the tetragonal BaSrCa2Sb2O (100) surface (I4mm) (film 4.8 angstroms in thickness) was studied in HSE06, where its calculated smallest direct gap equals 1.123 eV.
Within r²SCAN+SOC, the tetragonal Ru4PdSi5 (110) surface (P4/mmm) (film 4.1 angstroms in thickness) (remark: doubtful: it includes the strain energy of another functional's geometry) is found to have a surface energy of 1.5 J/m2.